Task: estimate the DFT (r2SCAN) result for MgIn₂B₂O₆ (space group P-1, no. 2).
Answer: specific heat capacity at constant volume cV (T = 298 K) 0.497 J/(g K)

Q: What does DFT (r2SCAN) give for CdBaAsF (space group P4/nmm, no. 129) (at a temperature of 300 K)?
A: The median mean free path of heat-carrying phonons is 32 nm, the median velocity of the phonons responsible for heat conduction is 1.9 km s⁻¹ and the median phonon lifetime (heat-carrying modes) is 15 ps.